Computed values

crystal  symmetry  system  functional  ionisation energy [eV]
Br5ClCs2Ti (100) surface  I4mm, no. 107  11.2 Å thick layer  DFT-PBEsol  6.26